First-principles data

| Compound | Case | Theory | Remark | Result |
|---|---|---|---|---|
| TiN (100), bare | reaction [C3H7O]* + MoO2Cl2 → Cl* + [C3H7O]MoO2Cl at a full inhibitor layer of isopropanol (bound by iPrOH → C3H7O* + ½ H2; 5.0 per nm²), less one molecule per cell,, surface cell area 1.78 nm², p = 10 Pa | transition-state theory on r²SCAN+rVV10 | not checked against measurements; in the adsorbed product the ligand only bridges to the surface; with estimated vibrations | log10 kr (reverse reaction, kr in s⁻¹) at 400 °C 12.7; Arrhenius activation energy for desorption of the gaseous product at 400 °C 1.28 eV; log₁₀ of the Arrhenius prefactor for desorption of the gaseous reaction product, in s⁻¹, at 400 °C 20.5; log10 k_des (k_des in s⁻¹) for the gaseous product at 400 °C 10.9 |
| bare W(110) | reaction MoCl5 → MoCl4* + Cl* at a full inhibitor layer of C6H6 (bound by C6H6 → C6H5* + ½ H2; 2.7 per nm²), 1.48 nm² cell, gas at 10 Pa | transition-state theory on rev-vdW-DF2//r²SCAN+rVV10 | not checked against measurements; each molecule is taken to wait as the bound ion; from a constrained structure, not a true saddle; the inhibitors move aside, over an unknown barrier; the rate leaves out the wait in a deeper state, so may be far too fast; the top may be a constrained point on the way into the layer; the top may be too high; with estimated vibrations | log10 kr (reverse reaction, kr in s⁻¹) at 400 °C -0.3 |
| a-HfO2 with a surface OH coverage of 6.7 per nm² | reaction Hf(NMe2)4 → HfC8H24N4(H)* (in which the surface's O-H bond parts, with what it took from the surface in brackets; Hf(NMe2)4 = tetrakis(dimethylamido)hafnium) at a full inhibitor layer of benzotriazole (bound by benzotriazole + OH* → C6H4N3* + H2O; 4.2 per nm²), surface cell area 1.19 nm², p = 10 Pa | transition-state theory on optB88-vdW//r²SCAN+rVV10 | not checked against measurements; a product has no bond to the surface, and might desorb; includes a rearrangement of the surface; one patch of a glass that a learned potential made; other bonds change too; the inhibitors move aside, over an unknown barrier; with estimated vibrations | log10 kr (reverse reaction, kr in s⁻¹) at 250 °C -6.8 |